Compound; Space group; System; Functional; Remark; Result
CaLaCdCu; F-43m; -; DFT-r2SCAN; -; "elastic constant C44 22.63 GPa; Poisson's ratio (Hill average) 0.308; longitudinal speed of sound in a polycrystal 3.620 km/s; transverse speed of sound in a polycrystal 1.905 km/s; elastic Debye temperature 213.3 K"
Ba2IrZnN; P4/mmm; -1% uniaxial strain along [110]; DFT-r2SCAN; without LO-TO splitting; highest zone-center phonon frequency 790 cm⁻¹
Zr4V3CrGe4; C2/m; at 5 GPa; DFT-r2SCAN; -; lowest optical phonon at the zone centre (negative if imaginary) 53.57 cm⁻¹
CsCl-type AuMg; -; -; BEEF-vdW; -; formation energy -0.58 eV per atom
NaAg2BiBr4Cl2; P1; -; GW (G0W0 from r²SCAN); -; computed band gap 3.98 eV
TaMoGe2Si2; Amm2; -; DFT-r2SCAN; -; "electron-phonon coupling constant λ 0.252; electrons' mean free path at 300 K 11.54 nm"
NaCuF2; R-3m; -; SevenNet-l3i5 (machine-learned potential); without LO-TO splitting; highest zone-center phonon frequency 509 cm⁻¹
ZnZrRuRh; F-43m; -; DFT (LDA); -; volume 14.6 Å³ per atom